{"compound": "trigonal Zn2CdMgTe4", "space_group": "#156", "method": "HSE06", "lattice constant a [Å]": 4.460, "lattice constant c [Å]": 14.74, "density [g/cm³]": 5.086, "mean distance to the nearest neighbour [Å]": 2.718, "shortest distance between two atoms [Å]": 2.666}
{"compound": "hexagonal NiBa2Si3", "space_group": "#189", "system": "gallium dopant on a silicon site (Ga(Si)) (site 1 of 2), site fraction 1/18", "method": "r²SCAN", "lattice constant a [Å]": 11.46, "lattice constant c [Å]": 3.897, "mean distance from the doped site to its 4 nearest neighbours [Å]": 2.531, "change in volume per atom [%]": 0.561}
{"compound": "Bi2In8Au", "system": "thin (100)-oriented layer, ca. 8 Å thick, in the ordered crystal's own setting", "method": "PBEsol", "lattice constant a [Å]": 4.847, "lattice constant b [Å]": 7.199, "mean distance to the nearest neighbour [Å]": 2.948, "height between the outermost atoms [Å]": 6.154}
{"compound": "orthorhombic CsC", "space_group": "#62", "system": "phosphorus dopant on a carbon site (P(C)) (6-fold site), site fraction 1/16", "method": "HSE06", "lattice constant a [Å]": 9.896, "lattice constant b [Å]": 5.058, "lattice constant c [Å]": 10.45, "mean distance from the doped site to its nearest neighbour [Å]": 1.647, "change in volume per atom [%]": 2.743}
{"compound": "tetragonal BaLi2SiTe4", "space_group": "#121", "system": "selenium dopant on a tellurium site (Se(Te)), site fraction 1/16", "method": "r²SCAN", "lattice constant a [Å]": 7.526, "lattice constant c [Å]": 8.893, "mean distance from the doped site to its 3 nearest neighbours [Å]": 2.558, "change in volume per atom [%]": -1.302}
{"compound": "triclinic Pt3BSi8P6", "space_group": "#1", "system": "small pair separation", "method": "r²SCAN", "lattice constant a [Å]": 8.332, "lattice constant b [Å]": 9.119, "lattice constant c [Å]": 9.488, "shortest distance between the two B atoms [Å]": 3.180}
{"compound": "Li2CoSnS4", "space_group": "Pc", "system": "Ni substituting for Li (site 2 of 2), 1 in 8", "method": "r²SCAN", "lattice constant a [Å]": 6.320, "lattice constant b [Å]": 6.705, "lattice constant c [Å]": 10.10, "mean distance from the doped site to its 4 nearest neighbours [Å]": 2.298, "change in volume per atom [%]": -1.557}
{"compound": "Ti2GaC MAX phase", "space_group": "P63/mmc", "system": "Si substituting for C, 12.5% Si", "method": "r²SCAN", "lattice constant a [Å]": 3.117, "lattice constant c [Å]": 13.38, "mean distance from the doped site to its 6 nearest neighbours [Å]": 2.314, "change in volume per atom [%]": 3.480}